DFT results

## N on O's site near the interface of amorphous SiO2 on amorphous InGaZnO4 (model 2), 3.5 Å into the amorphous InGaZnO4 from interface 1
HISS results
remark: one site in one model; a metastable level in HSE06; the defect moves or rebonds away from this site; an unsure charge correction; the same calculation in HSE06 missed its lab check
thermodynamic transition level ε(+7/+6) relative to the valence band maximum of amorphous InGaZnO4: 2.22 eV